Computed values

La12Ag2AuZn6Al3 (C2/m)
functional: hybrid DFT (HSE06)
density of states within about 0.4 eV of the Fermi level: 0.735 states/eV per atom

LaPtAl (Pnma), (001) surface, 11.7 Å film
functional: MS-PBEl
density of states within about 0.2 eV of the Fermi level: 0.724 states/eV per atom